| formula | symmetry | system | functional | remark | theoretical widest gap near the Fermi level [eV] |
|---|---|---|---|---|---|
| LiSc2RuO6 | P21/c | point defect Ca_{Sc}, substituted fraction x = 1/8 | HSE06 | not the ground state; doubtful | 1.028 |